Simulation summary

Crystal  Theory  Remark  Result
the reaction Mo((CH3)3CN)2(C2H5)Cl* → Mo((CH3)3CN)2Cl* + C2H5* on Mo(110)  r2SCAN+rVV10//rev-vdW-DF2  the same calculation in rev-vdW-DF2 missed its lab check; a bond is so stretched that an adsorbate may be little more than its pieces; an earlier saddle may be higher  activation energy (Ea) relative to the adsorbed reactant state 0.18 eV
the reaction SiBrI2* → SiI2* + Br* on Si-terminated TaSi2(10-12)  r2SCAN+rVV10//rev-vdW-DF2  the same calculation in rev-vdW-DF2 missed its lab check  activation energy (Ea) relative to the adsorbed reactant state 0.29 eV
CH₃CH(CH₃)CH₃* → CH₃CH(CH₂)CH₃* + H* on Al/Co-terminated CoAl(110)  r2SCAN+rVV10//rev-vdW-DF2  the same calculation in rev-vdW-DF2 missed its lab check; the slab's lower magnetic state isn't used  activation energy (Ea) relative to the adsorbed reactant state 0.66 eV; transition-state level on the energy profile, with the gas-phase reactant as zero 0.12 eV
the reaction cyclo[CH(CH2CH3)CH2CH2CH2CH2CH2]* → cyclo[C(CH2CH3)CH2CH2CH2CH2CH2]* + H* on Ru(10-11)  optB88-vdW//rev-vdW-DF2  the same calculation in rev-vdW-DF2 missed its lab check  activation energy (Ea) relative to the adsorbed reactant state 0.97 eV; transition-state level on the energy profile, with the gas-phase reactant as zero -0.15 eV